[transition-state theory on r2SCAN+rVV10] 2×1 reconstruction of the Si₀.₅Ge₀.₅ (100) surface terminated with one hydrogen per dimerized atom, reaction Ru(dmbd)(CO)3 → Ru(dmbd)(CO)2* + CO (Ru(dmbd)(CO)3 = tricarbonyl(2,3-dimethylbutadiene)ruthenium), 1.22 nm² supercell, gas pressure 10 Pa (remark: this method missed its lab check on sticking probabilities; one random arrangement of the alloy; with estimated vibrations): log10 of the net rate per site in s⁻¹ at 150 °C, ignoring competing reactions = -13.5, log10 of the net rate per site in s⁻¹ at 250 °C, ignoring competing reactions = -11.0, log10 of the net rate per site in s⁻¹ at 350 °C, ignoring competing reactions = -9.2, log10 of the net rate per site in s⁻¹ at 450 °C, ignoring competing reactions = -8.0
[transition-state theory on r2SCAN+rVV10] clean Ru(0001) surface, HfCl4 adsorbed on a full inhibitor layer of trimethoxy(propyl)silane (bound by Si(nPr)(OMe)3 → SiC6H15O3* + ½ H2; 1.9 per nm²), 1.57 nm² of surface per supercell (remark: not checked against measurements; with estimated vibrations): log10 of the prefactor of molecular desorption in s⁻¹ at 250 °C = 17.6
[transition-state theory on optB88-vdW//r2SCAN+rVV10] clean Pt(111) surface, tris(acetylacetonato)ruthenium adsorbed, 1.67 nm² of surface per supercell (remark: not checked against measurements; its electronic state is in doubt; the adsorbed molecule has a nearly broken bond): Ea(molecular desorption, 250 °C) in the Arrhenius rate law = 2.39 eV, log10(k_des/s⁻¹) for molecular desorption at 150 °C = -6.8, log10(k_des/s⁻¹) for molecular desorption at 250 °C = -1.3, log10(k_des/s⁻¹) for molecular desorption at 350 °C = 2.3, log10(k_des/s⁻¹) for molecular desorption at 450 °C = 5.0
[transition-state theory on optB88-vdW//r2SCAN+rVV10] OH-terminated a-WO₃ (4.1 OH/nm²) as a model for tungsten native oxide, reaction MoCl5 → MoCl4* + Cl* at a full inhibitor layer of ethanol (bound by EtOH + OH* → C2H5O* + H2O; 3.4 per nm²), 1.46 nm² supercell, gas pressure 10 Pa (remark: not checked against measurements; one patch of a glass that a learned potential made; with estimated vibrations): log10 of the surface reaction rate constant relative to the adsorbed state, k in s⁻¹, T = 400 °C = 11.4
[transition-state theory on rev-vdW-DF2//r2SCAN+rVV10] amorphous Al2O3 with 7.2 OH per nm², reaction MoF6 → MoF5* + F* at a full inhibitor layer of butylphosphonic acid (bound by BuPO3H2 + OH* → PC4H10O3* + H2O; 5.4 per nm²), 1.11 nm² cell, gas at 10 Pa (remark: not checked against measurements; from a constrained structure, not a true saddle; one patch of a glass that a learned potential made; the reference layer relaxed to a lower form; the slab has a lower form; with estimated vibrations): log10 of the surface reaction rate constant relative to the adsorbed state, k in s⁻¹, T = 400 °C = -34.2
[optB88-vdW//r2SCAN+rVV10] amorphous HfO₂ surface with an OH density of 6.7 nm⁻², reaction MoCl5 → MoCl4* + Cl* at a full inhibitor layer of trimethoxy(propyl)silane (bound by Si(nPr)(OMe)3 + H* → SiC5H13O2* + CH4O; 2.5 per nm²), 1.19 nm² of surface per supercell (remark: not checked against measurements; from a constrained structure, not a true saddle; one patch of a glass that a learned potential made): ETS relative to the separated reactants = 0.87 eV, ETS − EIS, with the adsorbed state as initial state (IS) = 1.70 eV, ΔETS = ETS(with inhibitor) − ETS(without inhibitor), best site on each surface = 3.23 eV
[HSE06-D3(BJ)//r2SCAN+rVV10] amorphous SiO2 with 4.1 OH per nm², reaction O-[C3H9Si]* + Y(MeCp)3 → O-Y(MeCp)2* + [C3H9Si]MeCp (Y(MeCp)3 = tris(methylcyclopentadienyl)yttrium) at a full inhibitor layer of (dimethylamino)trimethylsilane (bound by SiMe3(NMe2) + H* → SiC3H9* + C2H7N; 2.8 per nm²), 1.45 nm² cell (remark: not checked against measurements; one patch of a glass that a learned potential made; the slab has a lower form): overall reaction energy, separated reactants to separated products = 0.77 eV
[transition-state theory on r2SCAN+rVV10] Cu2O(100) with 5.6 bridging OH per nm² (a model of copper's native oxide), carrying the product of CoCp(CO)2 → C7H4CoO2* + H* (by C-H scission), reaction Co(CO)2(C5H4)* + H2 → Co(CO)(C5H4)(H2)* + CO (with the co-reactant's H-H bond parted), 1.43 nm² supercell, gas pressure 10 Pa (remark: not checked against measurements; the precursor's own reaction is doubtful; with estimated vibrations): Arrhenius activation energy for desorption of the gaseous product at 250 °C = 0.17 eV, log10(ν_des / s⁻¹) of the gaseous product at 250 °C = 14.2, lg(k_des/s⁻¹) for gaseous product desorption, T = 250 °C = 12.6
[rev-vdW-DF2//r2SCAN+rVV10] OH-covered wurtzite CoO(0001) (5.7 bridging OH/nm²) as a model for the native oxide on Co, reaction RuCpEt(CO)2 → C9H9O2Ru* + H* (by C-H scission; RuCpEt(CO)2 = dicarbonyl(cyclopentadienyl)(ethyl)ruthenium), 1.40 nm² of surface per supercell (remark: not checked against measurements; this method nearly closes the oxide's gap): reaction energy from the separated reactants to the adsorbed products = -0.38 eV
[optB88-vdW//r2SCAN+rVV10] pristine (100) surface of TiN, reaction Mo(cht)(CO)3 → Mo(cht)(CO)2* + CO* (Mo(cht)(CO)3 = tricarbonyl(cycloheptatriene)molybdenum) at a full inhibitor layer of 3-hexyne (bound by hexyne → C6H9* + ½ H2; 2.8 per nm²), 1.78 nm² of surface per supercell (remark: not checked against measurements): reaction energy from the separated reactants to the adsorbed products = 0.89 eV
[optB88-vdW//r2SCAN+rVV10] bare W(110), reaction Hf(NEtMe)4 → C12H31HfN4* + H* (by C-H scission; Hf(NEtMe)4 = tetrakis(ethylmethylamido)hafnium) at a full inhibitor layer of aniline (bound by aniline → C6H6N* + ½ H2; 2.7 per nm²), 1.48 nm² cell (remark: not checked against measurements; a product has no bond to the surface, and might desorb): reaction energy from the separated reactants to the adsorbed products = -0.48 eV
[transition-state theory on HSE06-D3(BJ)//r2SCAN+rVV10] hydroxylated rutile SnO2(110), with 4.7 terminal OH and 4.7 bridging OH per nm², tricarbonyl(trimethylenemethane)ruthenium adsorbed on a full inhibitor layer of (dimethylamino)trimethylsilane (bound by SiMe3(NMe2) + H* → SiC3H9* + C2H7N; 2.3 per nm²), less one molecule per cell,, 1.29 nm² cell (remark: not checked against measurements; sensitive to the slab's thickness; with estimated vibrations): Ea(molecular desorption, 250 °C) in the Arrhenius rate law = 0.64 eV, log10(k_des/s⁻¹) for molecular desorption at 150 °C = 9.9, log10(k_des/s⁻¹) for molecular desorption at 250 °C = 11.4, log10(k_des/s⁻¹) for molecular desorption at 350 °C = 12.3
[transition-state theory on rev-vdW-DF2//r2SCAN+rVV10] GaN(0001), with OH on three in four of the top Ga atoms and H2O on the rest, reaction O-H* + MoCl5 → O-MoCl4* + HCl, 1.05 nm² cell, gas at 10 Pa (remark: this method missed its lab check on sticking probabilities; a higher saddle may lie on the way; a lower, reacted state exists; includes a surface proton's move; other bonds change too; the polar slab has an unscreened field; the slab has a lower form): Arrhenius activation energy of the reaction from the adsorbed state at 250 °C = 1.12 eV, log10 of the surface reaction rate constant relative to the adsorbed state, k in s⁻¹, T = 250 °C = 1.8
[optB88-vdW//r2SCAN+rVV10] Ru(0001) surface covered by disordered RuO₂ with 3.8 OH/nm² (Ru native-oxide model), reaction O-H* + Ru(EtCp)2 → O-Ru(EtCp)* + EtCpH (Ru(EtCp)2 = bis(ethylcyclopentadienyl)ruthenium) at a full inhibitor layer of acetylacetone (enol) (bound by Hacac + OH* → C5H7O2* + H2O; 2.5 per nm²), less one molecule per cell,, 1.57 nm² of surface per supercell (remark: not checked against measurements; its electronic state is in doubt; one patch of a glass that a learned potential made): reaction energy from the separated reactants to the adsorbed products = 0.05 eV, overall reaction energy, separated reactants to separated products = 0.63 eV
[optB88-vdW//r2SCAN+rVV10] bare Cu(100), reaction [C4H9S]* + MoCl5 → Cl* + [C4H9S]MoCl4 at a full inhibitor layer of butanethiol (bound by BuSH → C4H9S* + ½ H2; 5.9 per nm²), less one molecule per cell,, 1.01 nm² cell (remark: not checked against measurements; the reference layer relaxed to a lower form; the top may be a constrained point on the way into the layer): ETS relative to the separated reactants = -1.36 eV
[ωB97M-V//r2SCAN+rVV10] hydroxylated h-La₂O₃(0001) with 10.0 OH nm⁻², reaction Ru(tmm)(CO)3 → Ru(tmm)(CO)2* + CO (Ru(tmm)(CO)3 = tricarbonyl(trimethylenemethane)ruthenium) at a full inhibitor layer of butanethiol (bound by BuSH + OH* → C4H9S* + H2O; 5.8 per nm²), 1.20 nm² of surface per supercell (remark: not checked against measurements; from a constrained structure, not a true saddle; the slab has a lower form; the surface has many forms, and lower ones may exist): ETS relative to the separated reactants = 7.84 eV, ETS − EIS, with the adsorbed state as initial state (IS) = 8.26 eV, ΔETS = ETS(with inhibitor) − ETS(without inhibitor), best site on each surface = 7.04 eV
[transition-state theory on HSE06-D3(BJ)//r2SCAN+rVV10] hydroxylated wz-ZnO(0001) slab with a bridging OH surface density of 5.6 nm⁻², tetrakis(dimethylamido)hafnium adsorbed on a full inhibitor layer of (dimethylamino)trimethylsilane (bound by SiMe3(NMe2) + H* → SiC3H9* + C2H7N; 2.8 per nm²), less one molecule per cell,, 1.44 nm² of surface per supercell (remark: not checked against measurements; the polar slab has an unscreened field; with estimated vibrations): Ea(molecular desorption, 250 °C) in the Arrhenius rate law = 1.82 eV, log10(k_des/s⁻¹) for molecular desorption at 150 °C = 2.9, log10(k_des/s⁻¹) for molecular desorption at 250 °C = 7.0, log10(k_des/s⁻¹) for molecular desorption at 350 °C = 9.8
[transition-state theory on optB88-vdW//r2SCAN+rVV10] amorphous Ta₂O₅ surface with an OH density of 4.7 nm⁻², MoCl5 adsorbed on a full inhibitor layer of ethanol (bound by EtOH + OH* → C2H5O* + H2O; 4.7 per nm²), less one molecule per cell,, 1.27 nm² supercell, gas pressure 10 Pa (remark: not checked against measurements; it binds more strongly between the inhibitors; one patch of a glass that a learned potential made; rates may be too high at low temperature; the slab has a lower form; with estimated vibrations): log10 of the equilibrium fractional coverage by the intact molecule at 400 °C, ignoring reactions = -3.6
[optB88-vdW//r2SCAN+rVV10] β-Si₃N₄(0001) (surface coverage per nm²: 6.0 Cl, 6.0 NH), RuO4 adsorbed, 1.50 nm² of surface per supercell (remark: not checked against measurements): molecular adsorption energy, E(surface + molecule) − E(surface) − E(molecule) = -0.32 eV
[r2SCAN+rVV10] bare Rh(111), reaction Ru(tmm)(CO)3 → C7H5O3Ru* + H* (by C-H scission; Ru(tmm)(CO)3 = tricarbonyl(trimethylenemethane)ruthenium) at a full inhibitor layer of aniline (bound by aniline → C6H6N* + ½ H2; 3.0 per nm²), less one molecule per cell,, 0.99 nm² cell (remark: r2SCAN+rVV10's magnetism here may be an artefact): transition-state C–H distance (reacting atoms) = 1.58 Å, transition-state H–Rh distance (reacting atoms) = 1.60 Å, transition-state C–Rh distance (reacting atoms) = 2.03 Å
[transition-state theory on HSE06-D3(BJ)//r2SCAN+rVV10] amorphous Si2N2O with 1.7 NH2, 3.4 OH and 3.4 NH per nm², reaction N-H* + Hf(NMe2)4 → N-Hf(NMe2)3* + HNMe2 (Hf(NMe2)4 = tetrakis(dimethylamido)hafnium) at a full inhibitor layer of (dimethylamino)trimethylsilane (bound by SiMe3(NMe2) + H* → SiC3H9* + C2H7N; 2.5 per nm²), less one molecule per cell,, 1.18 nm² cell, gas at 10 Pa (remark: not checked against measurements; its edge-sharing tetrahedra may be unusually reactive; one patch of a glass that a learned potential made; the slab has a lower form; with estimated vibrations): log10 of the surface reaction rate constant relative to the adsorbed state, k in s⁻¹, T = 250 °C = -8.6
[transition-state theory on r2SCAN+rVV10] amorphous InGaZnO₄ surface with an OH density of 6.9 nm⁻², methoxo(methyl)bis(methylcyclopentadienyl)hafnium adsorbed, 1.16 nm² supercell, gas pressure 10 Pa (remark: not checked against measurements; one patch of a glass that a learned potential made; the slab has a lower form): log10 of the equilibrium fractional coverage by the intact molecule at 250 °C, ignoring reactions = -3.6
[transition-state theory on rev-vdW-DF2//r2SCAN+rVV10 (no better than guessing on published processes)] clean Mo(110) compared with amorphous InGaZnO₄ with an OH density of 6.9 nm⁻², initial uptake of bis(ethylbenzene)molybdenum with no inhibitor, precursor supplied at 10 Pa (remark: this method missed its lab check on sticking probabilities; first steps on ideal surfaces, not a film's selectivity; one patch of a glass that a learned potential made; the slab has a lower form; this approach missed its lab check on selectivity; uptake on InGaZnO4 may be too low; uptake on Mo(110) may be too high): log10 of the uptake rate ratio of Mo(110) to InGaZnO₄ at 150 °C = 9.9, log10 of the uptake rate ratio of Mo(110) to InGaZnO₄ at 250 °C = 9.0, log10 of the uptake rate ratio of Mo(110) to InGaZnO₄ at 350 °C = 8.3
[transition-state theory on rev-vdW-DF2//r2SCAN+rVV10 (no better than guessing on published processes)] bare Mo(110) versus α-cristobalite SiO2(101) with 4.9 NH2 per nm², initial uptake of MoOCl4 with no inhibitor, precursor supplied at 10 Pa (remark: this method missed its lab check on sticking probabilities; first steps on ideal surfaces, not a film's selectivity; the slab has a lower form; this approach missed its lab check on selectivity; uptake on Mo(110) may be too high): log10 of the uptake rate on Mo(110) over that on aminated cristobalite (250 °C) = 2.6, log10 of the uptake rate on Mo(110) over that on aminated cristobalite (400 °C) = 3.2, log10 of the uptake rate on Mo(110) over that on aminated cristobalite (550 °C) = 3.6
[r2SCAN+rVV10] Si(110), with one H on each top Si atom, reaction Si-H* + RuCp2 → Si-Ru(C5H5)* + CpH (RuCp2 = bis(cyclopentadienyl)ruthenium), 1.25 nm² cell (remark: this method missed its lab check on barriers): ETS − EIS, with the adsorbed state as initial state (IS) = 2.37 eV, ETS relative to the separated reactants = 1.95 eV
[rev-vdW-DF2//r2SCAN+rVV10] hydroxylated monoclinic ZrO2(-111), with 4.5 bridging OH per nm², reaction [C4H9S]* + Zr(NMe2)4 → NMe2* + [C4H9S]Zr(NMe2)3 (Zr(NMe2)4 = tetrakis(dimethylamido)zirconium) at a full inhibitor layer of butanethiol (bound by BuSH + OH* → C4H9S* + H2O; 3.0 per nm²), less one molecule per cell,, 1.33 nm² cell (remark: not checked against measurements): overall reaction energy, separated reactants to separated products = 0.50 eV
[r2SCAN+rVV10] amorphous TiO₂ surface with an OH density of 4.1 nm⁻² and chemisorbed O-Ru(C₆H₆)(chd·H)* formed when Ru(C₆H₆)(chd) reacts at O-H* with H transferred to the chd ligand, reaction Ru(C6H6)(chd·H)* + H2 → RuH(C6H6)* + chd·H2, 1.46 nm² of surface per supercell (remark: not checked against measurements; a lower path may exist; one patch of a glass that a learned potential made): ETS − EIS, with the adsorbed state as initial state (IS) = 1.09 eV, ETS relative to the separated reactants = 0.99 eV
[transition-state theory on optB88-vdW//r2SCAN+rVV10] CoSi₂(111) (bare, Si-Co-Si termination), reaction [C6H5N]H* + Hf(NMe2)4 → [C6H5N]Hf(NMe2)3* + HNMe2 (Hf(NMe2)4 = tetrakis(dimethylamido)hafnium) at a full inhibitor layer of aniline (bound by aniline → C6H6N* + H*; 3.6 per nm²), less one molecule per cell,, 1.10 nm² supercell, gas pressure 10 Pa (remark: not checked against measurements; an unconfirmed saddle; the true top may be higher; with estimated vibrations): Arrhenius activation energy of the reaction from the adsorbed state at 250 °C = 0.78 eV, log10 of the surface reaction rate constant relative to the adsorbed state, k in s⁻¹, T = 250 °C = -0.1, log10 of the reaction probability per surface collision at 250 °C = -8.6
[transition-state theory on rev-vdW-DF2//r2SCAN+rVV10 (no better than guessing on published processes)] bare Mo(110) versus hydroxylated wurtzite ZnO(0001), with 5.6 bridging OH per nm², initial uptake of MoO2Cl2 with no inhibitor, precursor at 10 Pa (remark: this method missed its lab check on sticking probabilities; first steps on ideal surfaces, not a film's selectivity; this approach missed its lab check on selectivity; uptake on Mo(110) may be too high; uptake on ZnO may be too high): log10 of the uptake rate ratio of Mo(110) to ZnO at 250 °C = 0.0, log10 of the uptake rate ratio of Mo(110) to ZnO at 400 °C = 0.0, log10 of the uptake rate ratio of Mo(110) to ZnO at 550 °C = 0.0